IrNbSi (space group F-43m) was studied in MN15-L, where its electron band mass equals 0.21 m0.
Ti2NbMoS8 (space group Pmm2) (+1% uniaxial strain along [100]) was studied in r2SCAN+rVV10, where its longest center-to-vertex distance in the S coordination polyhedron equals 2.477 Å and its mean transverse strain ε_trans equals -0.214 %.
InSb (space group Cmcm) ([010]–[100] shear strain: +1.5%) was studied in r2SCAN meta-GGA, where its mean nearest-neighbour distance equals 2.967 Å, its shortest Sb–X distance (X in the first shell) equals 2.856 Å and its longest center-to-vertex distance in the Sb coordination polyhedron equals 4.059 Å.
Within rVV10, Cd2MgCl6 (space group C2/m) is found to have a heat of formation of -1.55 eV/atom.